Simulation summary

When CdTlAsBr6 [P312, no. 149] is calculated with r²SCAN, the length of lattice vector a is 7.021 Å, the unit cell dimension c is 7.267 Å, the mass density is 4.663 g/cc, the mean nearest-neighbour (NN) spacing is 2.754 Å and the minimum distance between any two atoms is 2.671 Å.
We ran r²SCAN on Bi incorporated on the Sb sublattice (site 2 of 4) in Al2Ga5P3Sb4 [Cm, no. 8] (1 of 12 replaced) and found that its length of lattice vector a is 7.183 Å, its b-axis length is 4.147 Å, its unit cell dimension c is 23.86 Å, its avg. dopant–NN distance (4 neighbors) is 2.663 Å and its change in average atomic volume is 0.446 %.